PBEsol predicts that the (11-20) surface of Pd3AuSn6 (R-3m) (6.6 Å film) has an E_vac − E_F of 4.4 eV.

vdW-DF gives a Ga atom occupying a Sn lattice site (GaSn) in Fe2MnNSn (P4/mmm) (doped with 25% gallium) a largest on-site spin moment of 1.322 μB.

vdW-DF3-opt2 gives an Al5SrZn2(010) slab (Immm) (t_film = 14.6 Å) a density of states N(E) averaged over approximately E_F ± 0.2 eV of 0.370 states/eV per atom.

PET-MAD-S 1.6 (machine-learned potential) predicts that Ga2NTa3 (P4132) has an isotropic shear modulus μ (Hill approximation) of 117.0 GPa, a polycrystalline Young's modulus (Hill) of 291.5 GPa, an elastic tensor component C11 of 316.9 GPa, an elastic tensor component C12 of 128.6 GPa, an elastic tensor component C44 of 135.2 GPa and a Poisson's ratio (Voigt–Reuss–Hill average) of 0.246.

r2SCAN predicts that CoFeNi6Pt6 (Cm) has a total magnetic moment per atom of 0.8 Bohr magnetons per atom.

HISS gives a Br3FeTl(010) slab (Pnma) (t_film = 5.7 Å) a calculated energy gap of 3.2 eV.

rVV10 gives the neutral Si self-interstitial (Si_{i}) in zinc silicon nitride (ZnSiN2) (R3m) (28-atom supercell) a calculated max. energy gap near E_F of 1.460 eV and a calculated gap between the highest occupied and lowest unoccupied levels of 1.460 eV.

optPBE-vdW predicts that an Ag2SrTe2(110) slab (C2/c) (t_film = 9.7 Å) has an ionization potential (IP) of 4.7 eV.